{"compound": "Ag2Al5", "space_group": "No. 139", "system": "neutral nitrogen interstitial defect, 35 atoms per supercell", "method": "r2SCAN+rVV10", "average DOS within approximately ±0.4 eV of the Fermi level [states/eV per atom]": 0.327}